First-principles data

1. H at the Σ5 (001) twist GB in fcc Ir, one solute atom per 0.74 nm²: DFT (r2SCAN) (remark: not checked against measurements) free-surface segregation energy from an interstitial site in bulk Ir (negative if bound) (solute at its most stable site on either fracture surface) -1.82 eV
2. wurtzite gallium nitride, Mo interstitial (Mo_i), net spin 2 μB at charge +4 and 3 μB at charge +3, in a metastable form at charge +4: HSE06 + one-dimensional multiphonon theory (remark: from an extrapolated curve; other routes probably dominate; such values missed their lab check badly, and real capture can be far faster) direct multiphonon capture cross-section at 300 K (electron capture at charge +4) 2.2e-24 cm², direct multiphonon capture cross-section at 450 K (electron capture at charge +4) 6.6e-23 cm², direct multiphonon capture coefficient at 300 K (electron capture at charge +4) 5.7e-17 cm³/s, activation energy of the capture cross-section near 300 K (electron capture at charge +4) 0.19 eV
3. tantalum carbide in #225, random distribution of O on the C sublattice, 12.0 per 100 lattice sites, or 24% of the C sites: DFT (PBEsol) density of states at the Fermi level 0.33 states/(eV atom)
4. L12 scandium trialuminide in #221, Cr on the Sc site (Cr_Sc): DFT (r2SCAN) (remark: not checked against measurements) relaxation volume -6.7 Å³, local moment on the solute 3.1 μB, change in the total moment from the defect 3.1 μB, slope of the formation energy with tensile biaxial strain in the (001) plane 63 meV/%, slope of the formation energy with tensile strain under uniaxial stress along [100] 26 meV/%
5. amorphous In-Zn oxide (In:Zn = 5:1), H atom (neighbours Zn at 1.68 Å (which has 3 O), In at 1.99 Å (5 O); nearest O at 2.73 and 2.78 Å) at an O vacancy holding one H (charge +1; as H on metal; the missing O was bonded to 4 In and 1 Zn; nearest metals Zn at 1.9 Å, In at 2.4 Å, In at 2.6 Å, In at 2.8 Å and In at 2.8 Å): DFT (r2SCAN) (remark: such values missed their lab check, which had only other elements; a learned potential made the glass) quadrupole coupling C_Q of ²H 0.046 MHz, field-gradient asymmetry η 0.58
6. a W vacancy in a stack of amorphous HfO2 between W(110) electrodes with 6.2 more O per nm², in the electrode's outer plane at interface 1, at a site bonded to 2 O + 6 W, 8.8×10¹³ per cm²: LAK (remark: one site in one model; includes a wider rearrangement of the stack; not checked against measurements) formation energy at the electrode's Fermi level (against bcc W) 0.41 eV
7. gas-phase reaction Zn(C2H5)2 + N2H4 → Zn(NH2NH)(C2H5) + C2H6: PW6B95-D3(BJ)//ωB97X-D3(BJ) (remark: the same calculation in ωB97M-V missed its lab check on activation energies) activation enthalpy at 298 K (from separated reactants, singlet path) 97.2 kJ/mol
8. gas-phase reaction P(CF3)3 → P(CF3)2 + CF3: r2SCAN-D4//PBE0-D3(BJ) bond dissociation enthalpy at 298 K 265.7 kJ/mol
9. Os(OH)4 → Os(OH)3 + OH (gas phase): CCSD(T)//ωB97X-D3(BJ) (remark: not checked against measurements; a ground state's spin is unsure) bond dissociation energy at 0 K 3.16 eV
10. reaction SbF2Cl(g) + e⁻ → SbF2(g) + Cl⁻(g): r2SCAN-D4//ωB97X-D3(BJ) (remark: not checked against measurements) thermochemical threshold energy at 0 K 0.09 eV
11. amorphous SiO2 with 4.1 OH per nm², reaction O-H* + Ru(cymene)(chd) → O-Ru(cymene)(chd·H)* (Ru(cymene)(chd) = (1,3-cyclohexadiene)(p-cymene)ruthenium) at a full inhibitor layer of acetic acid (bound by AcOH + OH* → C2H3O2* + H2O; 3.4 per nm²), 1.45 nm² cell, gas at 10 Pa: transition-state theory on HSE06-D3(BJ)//r2SCAN+rVV10 (remark: not checked against measurements; no saddle was found; one patch of a glass that a learned potential made; the products lie above the transition state; the slab has a lower form; with estimated vibrations) log10 of the forward rate per site in s⁻¹, ignoring the reverse reaction (250 °C) -16.9
12. low-density a-InGaZnO4 model with ρ = 5.53 g·cm⁻³, O atom (of a hydroxyl; neighbours In at 2.26 Å (which has 6 O), In at 2.30 Å (6 O), In at 2.46 Å (6 O); H at 0.970 Å; 0.97 Å from the defect) at interstitial H (charge -1; as a hydroxyl; nearest metals In at 2.5 Å, In at 2.7 Å, Zn at 2.7 Å, In at 2.7 Å and In at 2.9 Å): DFT (r2SCAN) (remark: such values missed their lab check; a learned potential made the glass; metals trap two of the electrons, and in HSE06 such forms are almost never as stable as charge +1; includes a lasting rearrangement of the glass; the sign means little, as η is near 1) quadrupole coupling C_Q of ¹⁷O -6.07 MHz, field-gradient asymmetry η 0.88
13. GaN (wurtzite), La content 8.33% of cation sites, (0001) film at 0% biaxial strain, one quasi-random Ga44La4N48 cell: r2SCAN+rVV10 (remark: not checked against measurements) longitudinal sound speed along c at open circuit 7.46 km/s
14. bare Cu(111) surface, C atom (in C4H13AlN; bonded to 2 H, N and C) of reacted AlH3(NEtMe2) (split into C4H13AlN (on Cu) and H (on Cu)), coverage 1.14 per nm²: RPBE ΔSCF on r2SCAN+rVV10 geometries (remark: not checked against measurements; other products may be lower; the hole is probably overscreened in this small cell) core-level C 1s binding-energy shift (relative to C bonded to 2 H, N and C in gaseous AlH3(NEtMe2), after adding the adsorbate-free surface's work function) -0.98 eV
15. monoclinic ZrO2 in P21/c, Ir on Zr's site, in its lowest form at each charge: DFT (r2SCAN) (remark: not checked against measurements) relaxation volume (charge 0) -1.1 Å³
16. CoF2 in P42/mnm: rev-vdW-DF2 (remark: open d shells are described poorly without a U) highest phonon frequency, without LO-TO splitting 481 cm-1, zero-point energy 0.047 eV/atom, vibrational entropy at 298 K per mole of formula units 74.3 J/(mol K)